rVV10 run on Hf4ZrSe10 in C2/m, sheet, 2 layers finished: VBM depth below vacuum = 5.68 eV
r2SCAN meta-GGA run on K4NaAt5 in R-3m, (11-20) surface, 10.0 Å film finished: VBM depth below vacuum = 5.44 eV
HSE06+D3 run on 12H-CdI2 in P-3m1, sheet, 3 layers finished: VBM depth below vacuum = 6.99 eV
HSE06 hybrid DFT run on Cu2Ge3O8 in C2/m, (110) surface plane, 9.7 Å film (remark: not the ground state) finished: VBM depth below vacuum = 7.98 eV
TASK run on CuC4N2H4Cl2, freestanding sheet finished: VBM depth below vacuum = 5.78 eV
HISS run on Y6CoBr10 (yttrium cobalt bromide) in P-1, (010) surface plane, 8.0 Å film finished: VBM depth below vacuum = 4.24 eV
DFT-LDA run on Mg2SnSiAs4 in I-4, (100) surface plane, 12.0 Å film finished: VBM depth below vacuum = 4.88 eV
HSE06 hybrid DFT run on KEuPdO3 (potassium europium palladium oxide) in C2/m, (100) surface plane, 6.3 Å film finished: VBM depth below vacuum = 4.00 eV
HSE06 hybrid DFT run on SnGe2SeTe2 in Cm, (010) surface plane, 8.3 Å film finished: VBM depth below vacuum = 4.72 eV
HSE06 hybrid DFT run on NaP, (001) film, about 10 Å thick, with K for the outermost Na finished: VBM depth below vacuum = 1.95 eV
DFT-LDA run on Zr2Sn3S7Se3 in Cm, freestanding sheet, 2 layers finished: VBM depth below vacuum = 6.39 eV
r2SCAN+D3(BJ)-ATM run on Ga2TeS, neutral S-on-Te antisite in a sheet, 32-atom cell (remark: doubtful) finished: VBM depth below vacuum = 5.82 eV
optB88-vdW run on Hf2PtS3Se3 in Cm, freestanding sheet, 1 layer finished: VBM depth below vacuum = 5.89 eV
HSEsol run on Zn2GeTe4 in I-42m, (101) surface plane, 21.3 Å film finished: VBM depth below vacuum = 5.69 eV
HSEsol run on VInF3 (vanadium indium fluoride) in C2/m, (010) surface plane, 8.0 Å film finished: VBM depth below vacuum = 3.89 eV
DFT (PBEsol) run on Ag2InBS4 in I-4, (100) surface, 13.9 Å film finished: VBM depth below vacuum = 4.90 eV
r2SCAN meta-GGA run on LaYCrN4 (lanthanum yttrium chromium nitride) in P2_1/m, (110) surface plane, 7.6 Å film finished: VBM depth below vacuum = 4.00 eV
r2SCAN meta-GGA run on PbTe2 (lead telluride) in Pa-3, (001) surface plane, 7.6 Å film finished: VBM depth below vacuum = 4.53 eV
N12 run on RhSbSe4 in C2/m, freestanding sheet, 3 layers finished: VBM depth below vacuum = 5.20 eV
WC run on Na3LiWO5 (sodium lithium tungsten oxide) in P-1, (110) surface plane, 8.7 Å film finished: VBM depth below vacuum = 4.93 eV
r2SCAN meta-GGA run on Ag2Cu2TeO6 in C2/m, (010) surface, 4.4 Å film (remark: not the ground state) finished: VBM depth below vacuum = 5.55 eV
r2SCAN meta-GGA run on GeTe2 in I-42d, (110) surface plane, 16.4 Å film finished: VBM depth below vacuum = 5.13 eV
DFT-LDA run on tetragonal YNbO4 in I4_1/a, (001) surface plane, 8.2 Å film finished: VBM depth below vacuum = 7.57 eV
BEEF-vdW run on 2H-CuAlO2, (10-10) surface plane, 4.9 Å film finished: VBM depth below vacuum = 5.04 eV
r2SCAN+D3(BJ)+SOC run on CsAuSe2S in C2/c, (001) surface plane, 14.1 Å film finished: VBM depth below vacuum = 5.06 eV
SG4 run on Ba2HgSbBi in Cmc2_1, (100) surface plane, 9.8 Å film finished: VBM depth below vacuum = 3.55 eV
HSE06 hybrid DFT run on Al5PAsSb3 in Imm2, (010) surface plane, 8.4 Å film finished: VBM depth below vacuum = 5.24 eV
r2SCAN meta-GGA run on SbAsO3, freestanding sheet finished: VBM depth below vacuum = 6.27 eV
vdW-DF2 run on rhombohedral BaBiO3, (11-20) surface plane, 9.3 Å film finished: VBM depth below vacuum = 5.56 eV
HSE06 hybrid DFT run on MgSeO4 in I-4, (100) surface plane, 13.5 Å film finished: VBM depth below vacuum = 9.78 eV
r2SCAN meta-GGA run on Na4GaI5 in C2/m, (100) surface, 19.7 Å film finished: VBM depth below vacuum = 5.16 eV
v2-sregTM run on triclinic TlSbS2, (001) surface plane, 11.2 Å film finished: VBM depth below vacuum = 5.24 eV